Computed values

With transition-state theory on rev-vdW-DF2//r2SCAN+rVV10 (no better than guessing on published processes), we obtain for the initial uptake of RuO4 after the inhibitor butanal (100 Pa; a layer with a one-molecule gap in each cell wherever it stays) on clean Ru(0001) compared with amorphous SiO2 with an OH density of 4.1 nm⁻² (precursor partial pressure 10 Pa) (remark: this method missed its lab check on sticking probabilities; first steps on ideal surfaces, not a film's selectivity; one patch of a glass that a learned potential made; the limits are for a further step that takes 1 s or no time; the slab has a lower form; this approach missed its lab check on selectivity; uptake on Ru(0001) may be too high) a log10 uptake-rate ratio, Ru(0001) over SiO2, at 150 °C (lower bound) of 12.2, a log10 uptake-rate ratio, Ru(0001) over SiO2, at 250 °C (lower bound) of 10.7, a log10 uptake-rate ratio, Ru(0001) over SiO2, at 350 °C (lower bound) of 9.6, an upper end of the range of log10(rate on Ru(0001) / rate on SiO2) for uptake at 150 °C of 24.7, an upper end of the range of log10(rate on Ru(0001) / rate on SiO2) for uptake at 250 °C of 23.1 and an upper end of the range of log10(rate on Ru(0001) / rate on SiO2) for uptake at 350 °C of 21.9.